DFT results

[SevenNet-l3i5 (machine-learned potential)] Na2TeO4 (I4/mmm): ΔHf = -1.3 eV per atom [measured: Na2TeO4 (phase not stated): formation enthalpy = -1270.7 kJ/mol (298 K)]
[DFT-r2SCAN] tetragonal Ti2Sn (I4/mmm), [001], [100] shear strain component = +2.4%: lowest ω_opt(Γ) (< 0 if imaginary) = 189.7 cm-1